{"compound": "CuPtCo2O4", "space_group": "P2/m", "system": "1 + 1 superlattice", "method": "WC", "remark": "doubtful: it includes the strain energy of another functional's geometry", "formation energy [eV per atom]": -0.9}